Simulation summary

1. monoclinic In2Ga2Al2SbAs5 [C2]: revPBE+D3(BJ) (remark: doubtful: it includes the strain energy of another functional's geometry) formation enthalpy -0.2 eV per atom
2. tetragonal MnCoAl2 [P4/mmm], (110) facet, 7.9 Å film: DFT (PBEsol) work function Φ 4.8 eV
3. vanadium disilicide, (0001) film, about 8 Å thick: revPBE electronic DOS in a window of about ±0.2 eV centered on the Fermi energy 0.597 states/eV per atom, DOS spin polarization near EF -9.63 %, largest local spin magnetic moment μ_spin 0.973 Bohr magnetons
4. monoclinic TiMoS4 [Cm]: DFT (LDA) incompressibility 68 GPa
5. triclinic BiSbSTe2 [P1], neutral V_Te (site 1 of 4), 30-atom cell: PBE+D3(BJ) mean outward relaxation of the nearest neighbours around the defect -0.248 Å, maximum host-atom displacement 0.511 Å
6. orthorhombic Cd3ZnTe2Se2 [Cmm2]: HSE06@PBE computed electronic band gap 1.2 eV
7. monoclinic HfSnO4 [C2/m], (100) facet, 15.8 Å film: DFT (PBE) E_vac − E_CBM 4.3 eV
8. rhombohedral TiCrC2 [R-3m], (11-20) facet, 4.4 Å film: DFT (PBE) (remark: doubtful) work function Φ 4.0 eV
9. θ-Al2O3 [C2/m], (001) surface, 11.0 Å film: PBEsol+D3 E_vac − E_CBM 4.1 eV; vs experiment: Al2O3 (phase not stated): electron affinity = 1.92 eV
10. orthorhombic Hf2ZrTiWN5 [Imm2]: DFT (LDA) (remark: doubtful: the cell and its end members may not have kept one structure) mixing energy relative to Hf2ZrTi2N5 and Hf2ZrW2N5 in the Imm2 structure 7.702 meV/atom
11. orthorhombic barium cuprate [Cmcm]: DFT (r2SCAN) electronic DOS in a window of about ±0.2 eV centered on the Fermi energy 0.169 states/eV per atom
12. trigonal Ga2BAs3 [P3m1], neutral B_i, 24-atom cell: DFT (PBE) (remark: doubtful) total spin magnetic moment of the cell 0.318 Bohr magnetons, largest local spin magnetic moment μ_spin 0.013 Bohr magnetons